compound  symmetry  system  theory  mean outward shift of the defect site's first shell of neighbours [Å]  largest shift of a host atom [Å]
Pt3Ag3Te8  R-3m  neutral Ag-on-Te antisite (next to 1 Ag and 3 Pt), 28-atom cell  r2SCAN meta-GGA  0.124  0.303
CuAl5 intermetallic  No. 187  neutral Al monovacancy (V_Al) (site 3 of 3), 24-atom supercell  r2SCAN meta-GGA  -0.025  0.063
SrPt3Si2  P63/mmc  neutral Si-on-Pt antisite (12-fold site), 36-atom cell  r2SCAN meta-GGA  -0.008  0.120
Zr2PbC MAX phase  -  neutral Pb monovacancy (V_Pb), 32-atom supercell  r2SCAN meta-GGA  -0.013  0.063